DFT results

At the LAK level, Ge$_3$Bi$_2$Se$_6$ in R3m (under 0.5 GPa) shows a density of states within about 0.4 eV of the Fermi energy of 0.162 states/eV per atom.
At the MACE-MPA-0 (machine-learned potential) level, tantalum nickel antimonide (TaNi$_6$Sb) in P4/mmm shows an arithmetic mean of the Voigt and Reuss shear moduli of 80.48 GPa, a VRH-averaged elastic modulus E of 210.0 GPa, an elastic stiffness constant C$_{11}$ of 295.7 GPa, an elastic stiffness constant C$_{12}$ of 136.7 GPa, an elastic stiffness constant C$_{13}$ of 130.2 GPa and an elastic stiffness constant C$_{33}$ of 236.5 GPa.
According to r2SCAN+D3(BJ), MoSeTe in C2/m has a crystallographic density D$_x$ of 7.144 g cm⁻³, a mean nearest-neighbour distance of 2.605 angstrom, a unit-cell parameter a of 14.79 angstrom, a b lattice parameter of 3.334 angstrom, a unit-cell edge length c of 6.279 angstrom and an angle β between the conventional lattice vectors a and c of 114.7 degrees.
At the DFT-PBEsol level, GeHf$_5$N$_8$ in F$\bar{4}$3m shows a volume of 12.5 A^3/atom.
At the DFT (LDA) level, ordered In$_{0.125}$Ga$_{0.375}$Al$_{0.5}$N in R3m (remark: doubtful: it includes the strain energy of another functional's geometry) shows a formation energy of -1.30 eV per atom.
At the r2SCAN+D3(BJ) level, GaBNAs in Cmm2 (remark: doubtful) shows an electron band mass of 0.32 m0.
According to DFT-PBEsol, Cd$_4$Sb$_2$S in I4/mmm has a volume of 26.7 A^3/atom.
At the DFT-r2SCAN level, MoCo4Pt in F-43m (remark: doubtful) shows a net magnetization of 1.05 μ_B/atom.
At the DFT-PBEsol level, Ag$_3$PTe$_4$ in P$\bar{4}$3m shows a volume of 29.6 A^3/atom.
According to DFT (LDA), 3R-NbS2 in R3m (at 1 GPa) has a volume of 17.6 A^3/atom.
According to SevenNet-0 (machine-learned potential), hafnium ruthenium germanide (Hf$_2$RuGe) in P2$_1$/m has a formation energy of -0.70 eV per atom.
At the DFT-HSE06 level, the Mg-Gd-Pt compound Mg$_2$GdPt$_9$ in R$\bar{3}$m (remark: doubtful: it includes the strain energy of another functional's geometry) shows a formation energy of -0.71 eV per atom.